Simulation summary

## methylated amorphous SiO2 (a model of SiOCH), with 2.8 Si-CH3 and 1.4 OH per nm², tetraisopropoxohafnium adsorbed, 1.45 nm² cell
r2SCAN+rVV10 results
remark: one patch of a glass that a learned potential made; the slab may have a lower form
minimum interatomic distance between Hf of the adsorbed molecule and O of the substrate surface: 2.16 angstrom
minimum interatomic distance between O of the adsorbed molecule and Si of the substrate surface: 1.80 angstrom
maximum Hf-O bond elongation upon adsorption: 15 %
net Bader charge of the adsorbed molecule: -0.01 e